{"compound": "Ba₂MgAu", "system": "slab model of the (110) surface, ~8 Å thick, indexed on the ordered crystal's axes, outermost Au replaced by Cu", "method": "DFT-HSE06", "density of states within about 0.2 eV of the Fermi level [states/eV per atom]": 0.963}
{"compound": "ThAsS", "space_group": "P4/nmm", "system": "(100) face, film thickness 6.0 Å", "method": "r2SCAN+SOC", "density of states within about 0.2 eV of the Fermi level [states/eV per atom]": 0.354}
{"compound": "HfPd6Ag", "space_group": "P4/mmm", "system": "Au substituting for Ag, 1 in 4", "method": "DFT-PBEsol", "substitution energy [eV]": -0.24}
{"compound": "Ga₅P₂AsSb₂", "space_group": "Imm2", "method": "DFT-PBEsol", "transverse speed of sound in a polycrystal [km/s]": 2.795, "elastic Debye temperature [K]": 321.2}